Calculated properties

- orthorhombic LaHfNO₂ (Pmma, No. 51): r2SCAN electron effective mass m* 0.56 m₀
- orthorhombic Cd₅ZnSTe₅ (Pmm2, No. 25): PBEsol+U electron effective mass m* 0.06 m₀
- trigonal CaGeF₆ (P3̄1c, No. 163): r2SCAN electron effective mass m* 0.68 m₀
- ThSnS3 (P21/m): r2SCAN electron effective mass m* 0.88 m₀
- monoclinic Al₂Hf₂O₇ (C2/m, No. 12): v2-sregTM electron effective mass m* 0.54 m₀
- monoclinic CaOF (C2/m, No. 12), +2.4% isotropic strain within the (001) plane: PBEsol+D3(BJ)-ATM electron effective mass m* 1.31 m₀
- Rb2MgBr2Cl2 (I4/mmm): r2SCAN+SOC electron effective mass m* 0.38 m₀
- rhombohedral Ba₂BiCl (R3̄m, No. 166): r2SCAN+rVV10 electron effective mass m* 0.40 m₀
- orthorhombic TiBr₂I₂ (Cmmm, No. 65), [001]–[100] shear strain: +3.6%: rev-vdW-DF2 (remark: doubtful: the gap is so narrow that the bands may be inverted) electron effective mass m* 0.42 m₀
- rhombohedral SrSnTi₂O₆ (R3, No. 146): HSE06 electron effective mass m* 3.52 m₀
- CsKInBi (R3m), at 2 GPa: r2SCAN electron effective mass m* 0.38 m₀
- MgAgAs-type TiPtGe: HSE06 (remark: doubtful: the result may have an error that comes from the set-up or the analysis) electron effective mass m* 0.82 m₀